Simulation summary

## clean InP(110) surface, surface In atom (bonded to 3 P, and to Cl of the adsorbate; 0.3 Å below the adsorbate-free surface's top heavy atom) beside reacted SiCl4 (split into Cl3Si (on P) and Cl (on In)), coverage 0.68 per nm²
HSE06 ΔSCF on r2SCAN+rVV10 geometries results
remark: its lab check passed, but had no case like this; other products may be lower
XPS chemical shift of In 3d5/2 from the substrate component: 0.09 eV